Computed values

With B3LYP-D4/C-PCM, we obtain for the first transition state in the aqueous cleavage of the Ti-N bond of Ti(OH)3-NH2 (a cluster model of the oxidised surface of a nitride of Ti) by HO2⁻ (keeping its O-O bond) (3 further explicit waters, etchant at 1 mol/L, a path on which the metal first binds the new group; at this point: Ti-O forms and 2 H transfers) a length of the Ti–N bond to the leaving group of 2.247 angstrom, an imaginary frequency (absolute value) of 672 cm-1, a length of the forming Ti–O bond of 2.503 angstrom and an angle of the bond being formed to the leaving-group bond of 77 degrees.